amorphous In-Ga-Zn oxide (In:Ga:Zn = 2:1:3), 36 Zn atoms, defect-free, quenched sample 2 / r2SCAN (remark: such values missed their lab check; a learned potential made the glass) / mean absolute ⁶⁷Zn NQCC (C_Q) over all Zn nuclei: 19.4 MHz / magnitude of the ⁶⁷Zn quadrupole coupling constant C_Q averaged over the 26 atoms with 4 O nearest neighbors: 19.6 MHz / magnitude of the ⁶⁷Zn quadrupole coupling constant C_Q averaged over the 9 atoms with 5 O nearest neighbors: 19.0 MHz
amorphous InGaZnO₄, 24 Zn atoms, defect-free, quenched sample 5 / LAK on r2SCAN geometries (remark: such values missed their lab check; a learned potential made the glass) / mean absolute ⁶⁷Zn NQCC (C_Q) over all Zn nuclei: 19.8 MHz / magnitude of the ⁶⁷Zn quadrupole coupling constant C_Q averaged over the 13 atoms with 4 O nearest neighbors: 21.6 MHz / magnitude of the ⁶⁷Zn quadrupole coupling constant C_Q averaged over the 10 atoms with 5 O nearest neighbors: 18.0 MHz
amorphous In-Ga-Zn oxide (In:Ga:Zn = 2:2:1), 14 Zn atoms, defect-free, quenched sample 3 / r2SCAN with semicore states (remark: such values missed their lab check; a learned potential made the glass) / mean absolute ⁶⁷Zn NQCC (C_Q) over all Zn nuclei: 25.6 MHz / magnitude of the ⁶⁷Zn quadrupole coupling constant C_Q averaged over the 8 atoms with 4 O nearest neighbors: 22.9 MHz / magnitude of the ⁶⁷Zn quadrupole coupling constant C_Q averaged over the 3 atoms with 5 O nearest neighbors: 19.2 MHz
amorphous 5:1:3 indium-gallium-zinc oxide, 24 Zn atoms, defect-free, quenched sample 1 / LAK on r2SCAN geometries (remark: such values missed their lab check; a learned potential made the glass) / mean absolute ⁶⁷Zn NQCC (C_Q) over all Zn nuclei: 21.6 MHz / magnitude of the ⁶⁷Zn quadrupole coupling constant C_Q averaged over the 17 atoms with 4 O nearest neighbors: 21.2 MHz / magnitude of the ⁶⁷Zn quadrupole coupling constant C_Q averaged over the 5 atoms with 5 O nearest neighbors: 19.4 MHz
amorphous In-Ga-Zn oxide (In:Ga:Zn = 3:1:1), defect-free / LAK on r2SCAN geometries (remark: such values missed their lab check; a learned potential made the glass) / mean size of the quadrupole coupling C_Q of ⁶⁷Zn (highest of 4 quenched samples): 25.7 MHz / scatter (1σ) of the mean size of the quadrupole coupling C_Q of ⁶⁷Zn (over 4 quenched samples): 2.7 MHz / mean size of the quadrupole coupling C_Q of ⁷¹Ga (mean over 4 quenched samples): 17.4 MHz / mean size of the quadrupole coupling C_Q of ⁷¹Ga (lowest of 4 quenched samples): 15.8 MHz / mean size of the quadrupole coupling C_Q of ⁷¹Ga (highest of 4 quenched samples): 20.0 MHz / scatter (1σ) of the mean size of the quadrupole coupling C_Q of ⁷¹Ga (over 4 quenched samples): 1.8 MHz
amorphous In-Ga-Zn oxide (In:Ga:Zn = 3:2:1), 12 Zn atoms, defect-free, quenched sample 1 / r2SCAN (remark: such values missed their lab check; a learned potential made the glass) / mean absolute ⁶⁷Zn NQCC (C_Q) over all Zn nuclei: 21.3 MHz / magnitude of the ⁶⁷Zn quadrupole coupling constant C_Q averaged over the 8 atoms with 4 O nearest neighbors: 23.1 MHz / magnitude of the ⁶⁷Zn quadrupole coupling constant C_Q averaged over the 4 atoms with 5 O nearest neighbors: 17.7 MHz
amorphous 5:1:6 indium-gallium-zinc oxide, 36 Zn atoms, defect-free, quenched sample 1 / r2SCAN (remark: such values missed their lab check; a learned potential made the glass) / mean absolute ⁶⁷Zn NQCC (C_Q) over all Zn nuclei: 20.4 MHz / magnitude of the ⁶⁷Zn quadrupole coupling constant C_Q averaged over the 23 atoms with 4 O nearest neighbors: 19.0 MHz / magnitude of the ⁶⁷Zn quadrupole coupling constant C_Q averaged over the 11 atoms with 5 O nearest neighbors: 17.9 MHz
a-In-Zn-O (cation ratio In:Zn = 1:5), 60 Zn atoms, defect-free, quenched sample 2 / r2SCAN with semicore states (remark: such values missed their lab check; a learned potential made the glass) / mean absolute ⁶⁷Zn NQCC (C_Q) over all Zn nuclei: 20.0 MHz / magnitude of the ⁶⁷Zn quadrupole coupling constant C_Q averaged over the 47 atoms with 4 O nearest neighbors: 20.4 MHz / magnitude of the ⁶⁷Zn quadrupole coupling constant C_Q averaged over the 12 atoms with 5 O nearest neighbors: 16.2 MHz
amorphous 2:1:2 indium-gallium-zinc oxide, 28 Zn atoms, defect-free, quenched sample 4 / r2SCAN with semicore states (remark: such values missed their lab check; a learned potential made the glass) / mean absolute ⁶⁷Zn NQCC (C_Q) over all Zn nuclei: 22.3 MHz / magnitude of the ⁶⁷Zn quadrupole coupling constant C_Q averaged over the 22 atoms with 4 O nearest neighbors: 22.6 MHz / magnitude of the ⁶⁷Zn quadrupole coupling constant C_Q averaged over the 5 atoms with 5 O nearest neighbors: 20.1 MHz
amorphous In-Ga-Zn oxide (In:Ga:Zn = 2:1:1), 18 Zn atoms, defect-free, quenched sample 1 / LAK on r2SCAN geometries (remark: such values missed their lab check; a learned potential made the glass) / mean absolute ⁶⁷Zn NQCC (C_Q) over all Zn nuclei: 21.0 MHz / magnitude of the ⁶⁷Zn quadrupole coupling constant C_Q averaged over the 13 atoms with 4 O nearest neighbors: 20.7 MHz / magnitude of the ⁶⁷Zn quadrupole coupling constant C_Q averaged over the 4 atoms with 5 O nearest neighbors: 12.7 MHz
amorphous In-Ga-Zn oxide (In:Ga:Zn = 1:2:1), 18 Zn atoms, defect-free, quenched sample 4 / HSE06 on r2SCAN geometries (remark: such values missed their lab check; a learned potential made the glass) / mean absolute ⁶⁷Zn NQCC (C_Q) over all Zn nuclei: 24.9 MHz / magnitude of the ⁶⁷Zn quadrupole coupling constant C_Q averaged over the 17 atoms with 4 O nearest neighbors: 25.1 MHz
amorphous In-Ga-Zn oxide (In:Ga:Zn = 1:1:4), defect-free / LAK on r2SCAN geometries (remark: such values missed their lab check; a learned potential made the glass) / mean size of the quadrupole coupling C_Q of ⁶⁷Zn (highest of 4 quenched samples): 21.8 MHz / scatter (1σ) of the mean size of the quadrupole coupling C_Q of ⁶⁷Zn (over 4 quenched samples): 1.4 MHz / mean size of the quadrupole coupling C_Q of ⁷¹Ga (mean over 4 quenched samples): 15.1 MHz / mean size of the quadrupole coupling C_Q of ⁷¹Ga (lowest of 4 quenched samples): 13.9 MHz / mean size of the quadrupole coupling C_Q of ⁷¹Ga (highest of 4 quenched samples): 15.6 MHz / scatter (1σ) of the mean size of the quadrupole coupling C_Q of ⁷¹Ga (over 4 quenched samples): 0.8 MHz